Simulation summary

Pd<sub>2</sub>AuCu (P4/mmm) by DFT (PBEsol) (remark: without LO-TO splitting) -> highest phonon wavenumber at q = 0 (without LO–TO splitting) 234 cm-1